Calculated properties

At the RPBE level, a two-dimensional crystal of SbNbSe<sub>4</sub> (+3% biaxial strain in its plane) shows a work function of 5.4 eV.
According to PBE, a two-dimensional crystal of ordered GaSe<sub>0.5</sub>S<sub>0.5</sub> (remark: without LO-TO splitting) has a highest zone-center phonon frequency of 333 cm⁻¹.
According to PBEsol, B3 zirconium carbide has a computed smallest direct gap of 0.475 eV.
At the PBEsol level, orthorhombic Li<sub>2</sub>Sr<sub>2</sub>CTe [#31] shows a longest distance from Te to its first shell of neighbours of 3.355 Å.
According to PBEsol, zinc-blende aluminum nitride (+1.6% biaxial strain in the (001) plane) has an energy relative to the unstrained cell of 4.235 meV/atom and a mean in-plane stress, positive in tension of 4.019 GPa.
At the PBE level, orthorhombic Ge<sub>4</sub>S<sub>2</sub>SeTe [#25] (remark: doubtful) shows a mean electron effective mass of 0.15 electron masses.
At the PBEsol level, rhombohedral RuNiGe<sub>4</sub> [#166] (+1% uniaxial strain along [11-20]) shows a volume of 16 Å³ per atom.
According to PBE, a two-dimensional crystal of antimony telluride has an electron affinity of 4.4 eV.